hexagonal YBi (P-6m2, hexagonal) by Boltzmann transport with scattering in proportion to the density of states (r2SCAN's bands fitted to HSE06's, with spin-orbit coupling) -> Seebeck coefficient S at 600 K and zero doping for a scattering rate proportional to the density of states 40 μV K⁻¹, S (n-type, 10²⁰ cm⁻³, 600 K, τ ∝ 1/DOS) 28 μV K⁻¹, p-type Seebeck coefficient S (10²⁰ cm⁻³, 600 K, DOS-proportional scattering) 39 μV K⁻¹
orthorhombic ScTi2Co2Sb3 (Pmn2_1, orthorhombic), temperature: 600, bands: hse06 by Boltzmann transport with scattering in proportion to the density of states (r2SCAN's bands fitted to HSE06's, with spin-orbit coupling) -> Seebeck coefficient S at 600 K and zero doping for a scattering rate proportional to the density of states 217 μV K⁻¹
monoclinic HfTeS (P2/m, monoclinic), temperature: 600, bands: hse06 by Boltzmann transport with scattering in proportion to the density of states (r2SCAN's bands fitted to HSE06's, with spin-orbit coupling) -> Seebeck coefficient S at 600 K and zero doping for a scattering rate proportional to the density of states 159 μV K⁻¹
Sc2WB6 (R-3m), temperature: 600, bands: hse06 by Boltzmann transport with scattering in proportion to the density of states (r2SCAN's bands fitted to HSE06's, with spin-orbit coupling) -> Seebeck coefficient S at 600 K and zero doping for a scattering rate proportional to the density of states -33 μV K⁻¹
orthorhombic WSi2 (Cccm, orthorhombic) by Boltzmann transport with scattering in proportion to the density of states (r2SCAN's bands fitted to HSE06's, with spin-orbit coupling) -> Seebeck coefficient S at 600 K and zero doping for a scattering rate proportional to the density of states -14 μV K⁻¹, S (n-type, 10²⁰ cm⁻³, 600 K, τ ∝ 1/DOS) -22 μV K⁻¹, p-type Seebeck coefficient S (10²⁰ cm⁻³, 600 K, DOS-proportional scattering) -2 μV K⁻¹
CoGeTe (P21/c) by Boltzmann transport with scattering in proportion to the density of states (r2SCAN's bands fitted to HSE06's, with spin-orbit coupling) -> Seebeck coefficient S at 600 K and zero doping for a scattering rate proportional to the density of states 180 μV K⁻¹, S (n-type, 10²¹ cm⁻³, 600 K, 1/τ ∝ DOS) -45 μV K⁻¹, Seebeck coefficient at 600 K and a hole concentration of 10²¹ cm⁻³ with a scattering rate proportional to the density of states 13 μV K⁻¹
cubic OsTe2 (Pa-3, cubic), temperature: 600, bands: hse06 by Boltzmann transport with scattering in proportion to the density of states (r2SCAN's bands fitted to HSE06's, with spin-orbit coupling) -> Seebeck coefficient S at 600 K and zero doping for a scattering rate proportional to the density of states -208 μV K⁻¹
Ba3Bi4 (Fdd2), temperature: 600, bands: hse06 by Boltzmann transport with scattering in proportion to the density of states (r2SCAN's bands fitted to HSE06's, with spin-orbit coupling) -> Seebeck coefficient S at 600 K and zero doping for a scattering rate proportional to the density of states -138 μV K⁻¹
ScInSe2 (R-3m), temperature: 600, bands: hse06 by Boltzmann transport with scattering in proportion to the density of states (r2SCAN's bands fitted to HSE06's, with spin-orbit coupling) -> Seebeck coefficient S at 600 K and zero doping for a scattering rate proportional to the density of states 438 μV K⁻¹